[r²SCAN+rVV10] antipolar o-ZrO2 (Pbca) with Ti substituted at 6.25% of the cation sites, -2% biaxial strain relative to the polar phase's (001) plane, lowest-energy orientation for this phase, one Zr30Ti2O64 SQS cell: V/N_cation = 33.40 Å³, σ_∥ (mean in-plane stress, tensile positive) = 1.1 GPa
[r²SCAN+rVV10] Hf0.5Zr0.5O2 (polar orthorhombic, Pca2_1) co-doped with Gd on 6.25% and Sc on 6.25% of cation sites, with charge-compensating vacancies on 3.12% of the O sublattice, fully relaxed at zero stress, one Hf14Zr14Gd2Sc2O62 special quasirandom structure, uniform switching path that exchanges the polar and spacer layers (remark: the polar phase is strongly distorted; 4f levels left out): saddle-point volume per cation site = 33.96 Å³, calculated energy band gap (at the transition state) = 4.26 eV
[r²SCAN+rVV10] monoclinic P21/c HfO2 with 6.25% cation-site Sr doping and 3.12% of O sites vacant for charge compensation, 0% biaxial strain relative to the polar phase's (111) plane, lowest-energy orientation for this phase, one Hf30Sr2O62 SQS cell (remark: the monoclinic phase is strongly distorted): V/N_cation = 35.28 Å³, σ_∥ (mean in-plane stress, tensile positive) = 2.8 GPa
[r²SCAN+rVV10] tetragonal (P42/nmc) Hf0.5Zr0.5O2 with Mg on 3.12% of the cation sites and compensating vacancies on 1.56% of the O sites, clamped to the polar phase's (111) plane at +3% biaxial strain, in its own lowest orientation, one quasi-random Zr16Hf15MgO63 cell (remark: the tetragonal cell is distorted, and is tetragonal only on average): V/N_cation = 34.08 Å³, σ_∥ (mean in-plane stress, tensile positive) = 4.2 GPa
[r²SCAN+rVV10] wurtzite AlN with Mg on 4.17% of the cation sites and Ti on 4.17% of the cation sites, stress-free, one quasi-random Al44Mg2Ti2N48 cell: V/N_cation = 21.04 Å³, c/a lattice parameter ratio = 1.594, mean wurtzite internal parameter u = 0.3828
[r²SCAN+rVV10] In-substituted GaN in the rocksalt structure (In cation-site fraction 4.17%), cell and ions relaxed to zero stress, single Ga46In2N48 SQS cell: V/N_cation = 18.94 Å³
[r²SCAN+rVV10] polar orthorhombic (Pca21) HfO2 with Ti on 6.25% of the cation sites, (001) film at -3% biaxial strain, one quasi-random Hf30Ti2O64 cell, uniform polarization reversal with the polar and spacer layers swapping roles: saddle-point volume per cation site = 31.47 Å³, calculated energy band gap (at the transition state) = 3.45 eV
[r²SCAN+rVV10] antipolar orthorhombic (Pbca) Hf0.5Zr0.5O2 with Cd on 9.38% of the cation sites and compensating vacancies on 4.69% of the O sites, stress-free, one quasi-random Zr15Hf14Cd3O61 cell: V/N_cation = 33.53 Å³
[r²SCAN+rVV10] antipolar Pbca phase of Hf0.5Zr0.5O2 with Sc substituted on 6.25% of the cation sites and 1.56% of the O sites vacant for charge compensation, +1% biaxial strain relative to the polar phase's (001) plane, lowest-energy orientation for this phase, one Hf15Zr15Sc2O63 SQS cell: V/N_cation = 33.55 Å³, σ_∥ (mean in-plane stress, tensile positive) = 3.0 GPa
[r²SCAN+rVV10] HfO2 in the polar orthorhombic Pca2_1 phase, +2% biaxial strain in the (101) plane of the film: V/N_cation = 33.87 Å³, mean polar displacement of the anions from their fluorite sites = 0.268 Å, σ_∥ (mean in-plane stress, tensile positive) = 7.4 GPa
[r²SCAN+rVV10] (Y, F)-codoped Pbcn HfO2 with 3.12% of the cations replaced by Y and 1.56% of the anions by F, cell and ions relaxed to zero stress, single Hf31YO63F SQS cell: V/N_cation = 36.60 Å³
[r²SCAN+rVV10] layered hexagonal (held flat) GaN with Zr on 18.8% of the cation sites and compensating vacancies on 6.25% of the cation sites, stress-free, one quasi-random Ga36Zr9N48 cell: V/N_cation = 23.36 Å³, c/a lattice parameter ratio = 1.403